First-principles data

Formula & Symmetry & System & Functional & Remark & Result \\
\hline
the reaction SiH3N(CH3)2* → SiH2N(CH3)2* + H* on Si-terminated NbSi2(10-12) precovered with 16.3 F per nm² & - & 1.53 nm² cell & harmonic transition-state theory on rev-vdW-DF2 & this method missed its lab check on clean surfaces' barriers; the surface itself rearranges; it may split as it lands; the layer has a lower arrangement that the search missed; the layer rearranges into a higher form than its reference, and a lower one may exist; may include a further rebuilding of the surface; may be too fast, as any rise to the separated fragments isn't counted & log10 of the rate constant of the forward reaction in s⁻¹ at 200 °C 2.2; log10 of the rate constant of the forward reaction in s⁻¹ at 300 °C 3.9; log10 of the rate constant of the forward reaction in s⁻¹ at 400 °C 5.1 \\
clean m-HfO2(-111) & - & N atom (in C6H4N3; bonded to 2 N, and to Hf of the surface) of reacted benzotriazole (split into C6H4N3 (on Hf) and H (on O)), surface coverage 0.76 nm⁻² & HSE06 ΔSCF on r2SCAN+rVV10 geometries & not checked against measurements; other products may be lower & core-level N 1s binding-energy shift (relative to N bonded to 2 N in gaseous benzotriazole) -0.94 eV \\
gas-phase addition WO2Cl2 + SiCl(CH3)3 → WO(Si(CH3)3(O))Cl3 & - & - & transition-state theory with Eckart tunneling on PW6B95-D3(BJ)//ωB97X-D3(BJ) & not checked against measurements; may be far slower at low pressure & log10 k at 100 °C (high-pressure limit, k in cm³ molecule⁻¹ s⁻¹) -23.7; log10 k at 200 °C (high-pressure limit, k in cm³ molecule⁻¹ s⁻¹) -22.0; log10 k at 300 °C (high-pressure limit, k in cm³ molecule⁻¹ s⁻¹) -20.8; log10 k at 400 °C (high-pressure limit, k in cm³ molecule⁻¹ s⁻¹) -20.0 \\
amorphous indium-zinc oxide (1:2 In:Zn) & - & O atom (bonded to 1 In and 3 Zn; 2.68 Å from the defect) at an O vacancy holding one H (charge -1; as H on metal; the missing O was bonded to 2 In and 2 Zn; nearest metals Zn at 1.9 Å, In at 1.9 Å, Zn at 2.4 Å, In at 2.6 Å and Zn at 3.0 Å) & HSE06 on r2SCAN geometries & such values missed their lab check; a learned potential made the glass; it may ionize in a larger cell; metals trap two of the electrons, and in HSE06 such forms are almost never as stable as charge +1 & ¹⁷O quadrupolar coupling constant C_Q -2.08 MHz \\
monoclinic Ga2O3 & - & Pb(Ga), charge 0, spin 1/2, on the Ga site with 6 O at a mean 2.00 Å, about Cs symmetry, nucleus: Pb with 6 O at 2.19 to 2.35 Å, part of the defect and with the most spin & r2SCAN on HSE06 geometries & this charge is never the stable one; the isotropic part lacks core polarization & Fermi-contact hyperfine coupling of ²⁰⁷Pb 38112 MHz; anisotropic ²⁰⁷Pb hyperfine constant b (A∥ = a + 2b) -8.32 MHz \\
polar orthorhombic (Pca21) Hf0.75Zr0.25O2 with Ti on 3.12% of the cation sites & - & stress-free, one quasi-random Hf23Zr8TiO64 cell, uniform polarization reversal with the polar and spacer layers swapping roles & HSE06 on r2SCAN+rVV10 geometries & not checked against measurements; may be too low, as this method's own top may lie elsewhere; another path to the same state is lower & transition-state energy for polarization switching, relative to the initial polar state 38.2 meV per formula unit \\
amorphous InGaZnO_x (In/Ga/Zn molar ratio 10/1/1) & - & In atom (bonded to 6 O; 3.89 Å from the defect) at interstitial H (charge -1; as H on metal; nearest metals In at 1.9 Å, In at 2.0 Å, Zn at 2.5 Å, In at 3.0 Å and In at 3.6 Å) & r²SCAN & not checked against measurements; a learned potential made the glass; usually not the lowest form at this charge; without the cell's charged background, about 0.2 eV higher per unit of positive charge; with the core hole its sign may differ & In 1s BE shift (initial state only) vs. mean In BE of the defect-free film 0.23 eV; defect-induced initial-state shift in the In 1s binding energy of the same atom 0.06 eV \\
bare Co(0001) & - & band of the antisymmetric Mo-Cl stretch of Cl bonded to Co and Mo (one mode per cell) at the reacting site after the step MoCl5 → MoCl4* + Cl*, 0.8 nm² cell & rev-vdW-DF2 & such values missed their lab check in r2SCAN+rVV10; the product may have lower forms & harm. freq. 307 1/cm \\
fluorine incorporated in place of oxygen in an amorphous Ga-Zn-O network (Ga-to-Zn ratio of 5 to 1) & - & site: O, original coordination: 3 Ga (1.79, 1.88, 1.91 Å), Fermi level: CBM, reference states: ½F2 and ½O2 & HISS & a learned potential made the glass; not checked against measurements; one site in one model; it settled at another place or with other bonds & ΔEf (charge +1) 0.86 eV \\
amorphous indium-gallium oxide (1:2 In:Ga) & - & In atom (bonded to 6 O; 3.86 Å from the defect) at an O vacancy holding two H (charge 0; as two H on metals; the missing O was bonded to 3 Ga; nearest metals Ga at 1.9 Å, Ga at 2.3 Å, Ga at 2.7 Å, Ga at 3.0 Å and Ga at 3.3 Å) & LAK on r2SCAN geometries & such values missed their lab check, which had only other elements; a learned potential made the glass; includes a lasting rearrangement of the glass & ¹¹⁵In quadrupolar coupling constant C_Q 203 MHz \\
tetragonal (P42/nmc) HfO2 co-doped with 6.25 at.% Si and 6.25 at.% Sn (cation basis) & - & fully relaxed Hf28Si2Sn2O64 supercell, one special quasi-random structure & HSE06 on r2SCAN+rVV10 geometries & not checked against measurements; the polar phase is strongly distorted; the tetragonal cell is distorted, and is tetragonal only on average & offset of the highest occupied level from that of the polar Pca2_1 phase, aligned at the anions -0.10 eV; CBO with respect to the polar Pca21 phase, aligned at the anions -0.52 eV \\
excess Co atom in non-crystalline Y2Si2O7 & - & mean over the most stable site of each cell & PBEsol on r2SCAN geometries & not checked against measurements; a learned potential made the glass & transition level ε(2+/3+) measured from the VBM 0.53 eV; transition level ε(+/2+) measured from the VBM 2.14 eV; transition level ε(0/+) measured from the VBM 2.69 eV; transition level ε(-/0) measured from the VBM 3.40 eV \\
CaF2 & Fm-3m & Bi on Ca's site, in the growth that favours it most, with chemical potentials relative to the elements of 0 eV for Bi and -5.75 eV for Ca & r2SCAN with HSE06 band edges & not checked against measurements & energy of formation for net charge +1 with the electron chemical potential at the VBM -4.80 eV; energy of formation for net charge 0 with the electron chemical potential at the VBM 2.40 eV; energy of formation for net charge -1 with the electron chemical potential at the VBM 9.41 eV; energy of formation for net charge -2 with the electron chemical potential at the VBM 17.04 eV; formation energy (EF = Eg/2) -0.08 eV \\
surface step Rh(acac)(CO)2* → Rh(acac)(CO)* + CO* on B-precovered Rh(211) (11.2 B/nm²) & - & 1.78 nm² cell, acac: acetylacetonate & harmonic transition-state theory on rev-vdW-DF2 & this method missed its lab check on clean surfaces' barriers; the surface itself rearranges; may be too fast, as any rise to the separated fragments isn't counted & log10 of the rate constant of the forward reaction in s⁻¹ at 200 °C 11.3; log10 of the rate constant of the forward reaction in s⁻¹ at 300 °C 11.7; log10 of the rate constant of the forward reaction in s⁻¹ at 400 °C 11.9; reactive sticking coefficient at 300 °C (log10) 0.0 \\
substitutional carbon (C_O) with additional hydrogen near the a-Al2O3/a-In3GaZn2O8 heterointerface & - & 0.3 angstroms inside the Al2O3 (amorphous) from interface 1 & TASK & one site in one model; the passivant doesn't stay bonded at the defect; includes a wider rearrangement of the stack; an unsure charge correction; the same calculation in HSE06 missed its lab check & trap energy ET − EV for the +7/+5 transition, with respect to the a-In3GaZn2O8 valence band 1.04 eV \\
Si-I & - & S(Si)-S(Si), charge +1, spin 1/2, about D3d symmetry, nucleus: Si with 4 Si at 2.35 to 2.36 Å, 3.86 Å from the atom with the most spin, mean of 6 alike & HSE & probably depends on the cell's size; sensitive to the k-mesh; the isotropic part lacks core polarization & ²⁹Si principal hyperfine coupling constant (smallest in magnitude) -13.3 MHz; intermediate-magnitude principal value of the ²⁹Si hyperfine tensor -13.4 MHz; silicon-29 hyperfine interaction along the principal axis of strongest coupling -14.6 MHz \\
rhombohedral YOF & R-3m & N(O), using elemental reference phases for the atomic chemical potentials & rev-vdW-DF2 with HSE06 band edges & not checked against measurements & formation energy (EF = Eg/2) 4.93 eV; thermodynamically stable charge state at EF = E_VBM + Eg/2 -1 e \\
yttrium aluminum nitride YAl3N4 & Cm & Li(i), alloy with an ordered atomic arrangement & DD-RSH-CAM + a hydrogenic model with r2SCAN's band mass & a lower state may be missing; this method missed its lab check & transition level ε(0/+) measured from the VBM 4.22 eV; transition level ε(0/+) measured down from the CBM 0.04 eV \\
α-quartz SiO2 & P3221 & Ga on Si's site next to interstitial Cu, in its lowest form at each charge & HSE & the supercell may bias an open shell's anisotropy; not checked against measurements & lowest principal value of the force dipole tensor at defect charge q = +1, Fermi level at the top of the valence band (positive when it dilates the crystal) -1.8 eV; second-largest principal value of the elastic dipole tensor Pij at q = +1 with the Fermi level at the valence band edge (positive sign for expansion) 1.7 eV; highest principal component of the elastic dipole tensor, P_max (charge state +1, Fermi level at the valence band maximum, positive for expansion of the host) 7.8 eV \\
rhombohedral perovskite LaAlO3 & - & V(O), overall spin moment 0 μB when the defect charge is +2, 1 μB when it is +1 & DD-r2SCAN & such values missed their lab check & E(q = +2, Req of q = +1) − E(q = +2, Req of q = +2) 1.25 eV; S (q = +2, from the q = +1 geometry) 32; effective phonon energy ħΩ in charge state +2, along the +2/+1 configuration coordinate 33 meV; E(q = +1, Req of q = +2) − E(q = +1, Req of q = +1) 1.28 eV; S (q = +1, from the q = +2 geometry) 33; effective phonon energy ħΩ in charge state +1, along the +2/+1 configuration coordinate 34 meV \\
amorphous In-Zn oxide (In:Zn = 1:5) & - & Zn atom (bonded to 4 O at 1.94 to 2.03 Å) (the 2nd highest in coupling of 3 such), defect-free, quenched sample 6 & HSE06 on r2SCAN geometries & such values missed their lab check; a learned potential made the glass & ⁶⁷Zn C_Q 14.1 MHz \\
Ru(chd)(CO)3 adsorbed on Ru(10-15) precovered with 1.2 chd per nm² & - & 1.69 nm² cell, chd: 1,3-cyclohexadiene & RPBE//rev-vdW-DF2 & the same calculation in rev-vdW-DF2 missed its lab check on clean surfaces; an adsorbed state may be short-lived; it may split as it lands & weakening of adsorption relative to the clean surface (positive if weaker) 1.00 eV \\
(001)-oriented polar orthorhombic ZrO2 (space group Pca2_1) between short-circuited nitrogen-terminated TiN(111) electrodes & - & 8 cation monolayers, rocksalt TiN epitaxially strained to the ferroelectric, atomically sharp interfaces, monodomain, P referenced to the Fm-3m fluorite phase & PBEsol with a finer k-mesh on r2SCAN+rVV10 geometries & the same calculation in r2SCAN+rVV10 missed its lab check; an electrode reconstructed; includes any change in the interface's bonding & n-type Schottky barrier for P away from the electrode relative to P toward it -1.52 eV \\
splitting of surface-bound SiH3N(CH3)2 into surface-bound SiH2N(CH3)2 and H on the Co/Si-terminated (100) face of CoSi already carrying 20.5 adsorbed cobalt atoms per square nanometer & - & A = 1.17 nm² & optB88-vdW//rev-vdW-DF2 & the same calculation in rev-vdW-DF2 missed its lab check on clean surfaces' barriers; a reactant or product has no intact minimum & ETS relative to the gas-phase reactant -1.98 eV; coverage-induced shift of the transition-state energy from its clean-surface value, both relative to the gas phase -0.11 eV \\